scheelite-type VYO4 | r2SCAN | optical dielectric constant calculated with r2SCAN 4.62